Calculated properties

Within ωB97M-V//r2SCAN+rVV10 with a CCSD(T) cluster correction, the etch step (*N)2(*NH)SiF + HF(g) + NH3(g) → (*N)2SiF2···*NH2 + NH3(g) (HF adding across the Si-N back bond (to *NH), with NH3 as the proton's relay) on β-Si3N4(0001) with an OH coverage of 6.0 nm⁻² and a NH coverage of 6.0 nm⁻² (lateral cell area of 1.50 nm²) (remark: not checked against measurements; a proton is already shared or passed in the adsorbed state; the surface is metastable, as it has a lower form) is found to have an initial-state coadsorption energy E_coads for both molecules (negative values indicate binding) of -1.24 eV. The reaction O-Si(SiCl3)Cl2* + H2O + NH3 → O-Si(SiCl3)Cl(OH)* + NH3·HCl (co-reactant's ligand exchange; following O-H* + Si2Cl6 → O-Si(SiCl3)Cl2* + HCl; the grafted Si is bonded to one O of the surface; SiCl3 = trichlorosilyl) on α-cristobalite SiO2(101) with 4.9 single silanols per nm² (1.63 nm² cell) was studied in HSE06-D3(BJ)//r2SCAN+rVV10 (remark: not checked against measurements), where its binding energy of both co-adsorbed molecules before reaction, negative if bound equals -1.26 eV and its energy change on going from infinitely separated reactants to surface-bound products, before any desorb equals -2.21 eV.